anatase TiO2 (I41/amd), -1% biaxial strain in the (001) plane | GGA-PBEsol | static permittivity 41.4 [observed: unstrained TiO2 (anatase, I41/amd): static permittivity = 31 (average over directions)]